Computed values

## Mg at the Σ11 (332)[1-10] symmetric tilt grain boundary in fcc Cu, substituting on the most compressed Cu site, one solute atom per 1.20 nm²
r²SCAN results
remark: this method missed its lab check
segregation energy relative to a substitutional site in bulk Cu (negative = favorable segregation): 0.00 eV